Computed values

* gaseous Pt(guan)2, guan: N,N'-diisopropyl-2-dimethylamidoguanidinato: PBE0-D3(BJ) r_min(Pt–N), centre to ligand 2.052 angstrom, maximum centre–ligand Pt–N bond distance 2.062 angstrom, intrinsic atomic orbital (IAO) charge of the central Pt atom 0.60 e, q(Pt) of the central atom from Bader analysis 0.68 e
* *MoF2 → *MoF + *F on Mo(110) predosed with oxygen to 6.2 atoms nm⁻², surface cell area 1.12 nm²: harmonic transition-state theory on optB88-vdW//rev-vdW-DF2 (remark: the same calculation in rev-vdW-DF2 missed its lab check on clean surfaces' barriers; the layer rearranges into a higher form than its reference, and a lower one may exist) log10 k_f(200 °C) in s⁻¹ 8.0, log10 k_f(300 °C) in s⁻¹ 8.9, log10 k_f(400 °C) in s⁻¹ 9.5, lg(k_rev/s⁻¹) at 300 °C, site-normalised, unit coverages 8.8
* free-standing (110) slab of polar orthorhombic (Pca21) Hf0.5Zr0.5O2 with 8 cation layers, P ∥ c, alternating Hf/Zr planes, ε_biaxial = +1.5%, clean: r²SCAN+rVV10 (remark: the same calculation in HSE06 missed its lab check; the k-mesh can miss a band edge) IE from the bulk valence band edge (two-face mean) 6.16 eV
* bare tungsten(110), pentakis(dimethylamido)tantalum adsorbed on a full inhibitor layer of bis(dimethylamino)dimethylsilane (bound by SiMe2(NMe2)2 → SiC4H12N* + C2H6N*; 1.3 per nm²), cell footprint 1.48 nm², gas pressure set to 10 Pa: transition-state theory on optB88-vdW//r²SCAN+rVV10 (remark: not checked against measurements; with estimated vibrations) lg θ_eq for molecular adsorption at 250 °C, with no reactions considered -7.9
* SiCl2CH3(ads) → SiClCH3(ads) + Cl(ads) on Si-terminated PtSi(011) (axes b < a < c): harmonic transition-state theory on r²SCAN+rVV10//rev-vdW-DF2 (remark: the same calculation in rev-vdW-DF2 missed its lab check on barriers) log10 k_f(200 °C) in s⁻¹ 7.5, log10 k_f(300 °C) in s⁻¹ 8.4, log10 k_f(400 °C) in s⁻¹ 9.1, lg(k_rev/s⁻¹) at 300 °C, site-normalised, unit coverages 6.4
* the gas-phase reaction TaF5 + H2O → TaF4(OH) + HF: PBE0-D3(BJ) absolute wavenumber of the transition state's imaginary normal mode 402 cm⁻¹, breaking O-H bond length in the transition state 1.332 angstrom, breaking Ta-F bond length in the transition state 2.202 angstrom, F···H separation in the TS structure for the nascent bond 1.066 angstrom, Ta···O separation in the TS structure for the nascent bond 2.039 angstrom
* amorphous SiO2 with a surface OH density of 4.1 nm⁻², etch step (*O)3SiF + HCl(g) + NH3(g) → (*O)2SiClF + *OH + NH3(g) (HCl breaking the Si-O back bond, with NH3 as the proton's relay), reacting Si: initial d(Si-F) = 1.58 Å, d(Si-O) = 1.60, 1.61, 1.63 Å, 1.63 Å bond broken, 1.45 nm² supercell: HSE06-D3(BJ)//r²SCAN+rVV10 (remark: one patch of a glass that a learned potential made; one site of one small amorphous model; the reference surface relaxed to a lower form; the surface is metastable, as it has a lower form) calculated HOMO–LUMO gap of the thin slab before the step, including surface states 7.35 eV, vacuum-referenced highest occupied eigenvalue of the slab prior to the step -9.27 eV, lowest unoccupied orbital energy of the initial slab on the absolute vacuum scale -1.92 eV, calculated electronic band gap of the thin slab model at the end of the step, including surface states, with any evolved gas removed 7.33 eV, vacuum-aligned highest occupied level of the product slab, free of gaseous products -9.39 eV, lowest unoccupied energy level of the slab relative to vacuum after the reaction step and removal of any gaseous product -2.05 eV
* freestanding (100)-oriented cubic fluorite CeO2 (Fm-3m) film 6 cation layers thick, zero adsorbate coverage: PBEsol on r²SCAN+rVV10 geometries (remark: not checked against measurements) surface energy σ (mean of both faces) 1.64 J/m2, energy relative to the bulk cubic (fluorite, Fm-3m) phase 502.0 meV per cation, absolute vacuum-level difference between the two surfaces 0.00 eV
* 3C-SiC (F-43m) at a substitutional Ge doping level of 4.5×10²⁰/cm³ (0.926% of C sites), regularly spaced neutral dopants, constrained to the pristine r2SCAN cell, no SO coupling: DFT-r2SCAN (remark: not checked against measurements) number of itinerant carriers in the host bands per dopant 0.00
* a-In–Ga–Zn–O with cation ratio In:Ga:Zn = 10:1:1, O atom (bonded to 2 In and 1 Zn; 3.13 Å from the defect) at an O vacancy (charge +2; the missing O was bonded to 3 In; nearest metals In at 2.1 Å, In at 2.3 Å, In at 2.5 Å, In at 2.9 Å and In at 3.4 Å): LAK on r²SCAN geometries (remark: such values missed their lab check; a learned potential made the glass) oxygen-17 quadrupolar coupling C_Q 5.20 MHz
* the aqueous oxidation of the Si-H bond of Si-H on the dimer of a nine-atom cage cut from Si(100) and capped with H (a cluster model of silicon) by peracetic acid, 3 further explicit waters, etchant at 1 mol/L, one-step oxidation: PBE0-D3(BJ)/SMD//B3LYP-D4 (remark: this method missed its lab check) ΔG of the reactant complex vs. separated reactants (25 °C) 23.1 kJ mol⁻¹, activation free energy ΔG‡ with respect to the isolated reactants for Si–H/O–O cleavage and Si–O/H–O formation with 2 H transferred at 25 °C 107.1 kJ mol⁻¹, G(product complex) − G(separated reactants) at 25 °C -386.8 kJ mol⁻¹
* amorphous InGaZnO4 (a-InGaZnO4), Zn atom (neighbours O at 1.97, 1.99, 2.06 and 2.19 Å; H at 1.68 Å; nearest metal Zn at 2.75 Å; 1.68 Å from the defect) at interstitial H (charge -1; as H on metal; nearest metals Zn at 1.7 Å, Zn at 1.8 Å, In at 2.2 Å, Zn at 2.5 Å and In at 3.2 Å): DFT-r2SCAN (remark: such values missed their lab check; a learned potential made the glass; usually not the lowest form at this charge) ⁶⁷Zn NQCC (C_Q) 22.4 MHz, EFG asymmetry parameter η 0.25
* the gas-phase dissociation IrCp(PF3)⁻ → Ir(PF3)⁻ + Cp: ωB97M-V//ωB97X-D3(BJ) (remark: not checked against measurements; a ground state's spin is unsure) reaction energy for dissociation at 0 K 4.06 eV
* reaction Se(SiH3)Cl(g) → SeCl(g) + SiH3(g): r²SCAN-D4//ωB97X-D3(BJ) (remark: not checked against measurements) bond dissociation energy (BDE) at 0 K 2.85 eV
* W–O bond cleavage in WO2(OH)-OWO2OH (a cluster model of WO3) by aqueous NH2OH attacking through its O atom, pathway with the entering group first bound to the metal, at 1 M etchant with 3 more explicit waters: r²SCAN-D4/SMD//B3LYP-D4 (remark: this method missed its lab check; includes the metal's uptake of water; the metal may hold too few waters; forms with a further bridge, which can be much lower, were left out) ΔG of the reactant complex vs. separated reactants (25 °C) -51.0 kJ mol⁻¹, Gibbs free energy of the first transition state (W-O bond formation and H transfer) relative to the separated reactants at 25 °C -33.6 kJ mol⁻¹, ΔG(INT1) at 25 °C relative to separated reactants (scissile bond intact, incoming non-water ligand coordinated to the metal) -64.8 kJ mol⁻¹, free energy of the hydrogen-transfer transition state TS2 with respect to the isolated reactants at 25 °C -24.0 kJ mol⁻¹, ΔG of the second intermediate vs. separated reactants (bond intact, new ligand other than H2O on the metal, 25 °C) -35.7 kJ mol⁻¹, G(product complex) − G(separated reactants) at 25 °C -12.2 kJ mol⁻¹
* β-Ga2O3, hydrogen-fluorine pair (H_i–F_O), charge 0, at a 3-fold site of O, C1 symmetry, local vibrational mode: the 3rd highest of 3, a bend or wag of H across its bonds to Ga and Ga: DFT-r2SCAN fraction of the mode's kinetic energy localized on the defect's H atom 0.92, fraction of the mode's kinetic energy localized on the defect's F atom 0.03
* solid Ba(C2H12B2N)2(dme) (C2H12B2N has SMILES [BH3-][N+]([BH3-])(C)C), molecules joined by long bonds, space group P21/c, 4 formula units per primitive cell: rev-vdW-DF2 d_avg(Ba–O) 2.835 angstrom, d_avg(Ba–B) 3.241 angstrom, shortest intermolecular B···H distance 2.57 angstrom, shortest intermolecular C···B distance 3.45 angstrom, shortest intermolecular C···H distance 2.78 angstrom, shortest intermolecular Ba···B distance 3.38 angstrom
* AlCo (space group Pm-3m, cubic), vacancies created by randomly removing Co atoms, 24% of Co sites, equivalent to 11.8 per 100 total lattice sites, no thermal vibrations, isotropic average: PBEsol + Kubo-Greenwood (remark: not checked against measurements) residual (zero-temperature) resistivity 107 micro-ohm cm, residual electrical resistivity normalized by defect concentration 9.1 μΩ cm per % of sites
* WS2(bottom)/MoS2(middle)/WS2(top) trilayer in AbA CaC AbA registry, stacking listed bottom to top, anions in uppercase, layers strained to a common in-plane lattice constant: r²SCAN+rVV10 (remark: not checked against measurements) fraction of the CBM probability density in layer 2 from the bottom 100 %, fraction of the CBM probability density in layer 3 from the bottom 0.00 %
* reaction Ir(MeCp)(cod)* → Ir(MeCp)* + cod* on Ir(111), cod: 1,5-cyclooctadiene: harmonic transition-state theory on rev-vdW-DF2 (remark: this method missed its lab check on barriers; DFT didn't follow the whole path) log10 k_f(200 °C) in s⁻¹ -3.6, log10 k_f(300 °C) in s⁻¹ -0.6, log10 k_f(400 °C) in s⁻¹ 1.5, lg(k_rev/s⁻¹) at 300 °C, site-normalised, unit coverages -19.4, log10 of the reaction probability per incident gas molecule at 300 °C -7.1
* free-standing (101) slab of polar orthorhombic (Pca21) HfO2 with 8 cation layers, polar axis along c, under +1.5% biaxial strain, clean surfaces: HSE06 on r²SCAN+rVV10 geometries (remark: this method missed its lab check; it may have no barrier to the lower form; only metastable; the k-mesh can miss a band edge) ionisation energy from the bulk band edge (polarisation's positive face) 6.30 eV, IE from the bulk valence band edge (P⁻ face) 8.54 eV
* clean (0001) surface of ruthenium, F atom (bonded to 3 Ru of the surface; one of 2 alike) of reacted NF3 (split into N (on Ru) and 3 × F (on Ru)), surface coverage 0.99 nm⁻²: r²SCAN on r²SCAN+rVV10 geometries (remark: other products may be lower) ground-state QTAIM charge of F -0.64 e, Bader charge on F in the core-hole state, including the charge of the hole -0.04 e, adsorbate Bader electron gain in the core-hole state (overstates charge transfer) 0.47, max–min spread in initial-state F 1s chemical shifts among like atoms 0.08 eV
* adlayer of acac on Si-terminated IrSi(011) (axes b < a < c), 1.57 nm² cell, acac: acetylacetonate: rev-vdW-DF2 work function at a coverage of 2.5 per nm² 3.14 eV, average net Bader charge on each adsorbate at 2.5 nm^-2 -1.11 e, work function at a coverage of 3.2 per nm² 3.80 eV, average net Bader charge on each adsorbate at 3.2 nm^-2 -1.06 e, work function at a coverage of 5.1 per nm² 4.28 eV, average net Bader charge on each adsorbate at 5.1 nm^-2 -0.75 e
* an isolated pair of neutral B and Sn atoms, lowest electronic state found, relative to the separate atoms: scalar-relativistic CCSD(T) (remark: not checked against measurements) interatomic potential at 0.9 Å 72.39 eV, interatomic potential at 1 Å 46.99 eV, interatomic potential at 1.1 Å 30.85 eV, interatomic potential at 1.2 Å 20.10 eV, interatomic potential at 1.3 Å 12.70 eV, interatomic potential at 1.4 Å 7.537 eV